At the RPBE ΔSCF on r2SCAN+rVV10 geometries level, a surface Co atom (bonded to 9 Co, and to Cl of the adsorbate; 0.1 Å above the adsorbate-free surface's top heavy atom; one of 10 alike) beside reacted GeCl4 (split into Ge (on Co) and 4 × Cl (on Co)) on pristine Co(0001) (at a coverage of 1.19/nm²) (remark: its lab check passed, but had no case like this; its calibration, in a metal, may not carry over; other products may be lower; about the mean of a spin-split line) shows a core-level Co 2p3/2 binding energy (from the Fermi level, calibrated to one measured line) of 778.13 eV.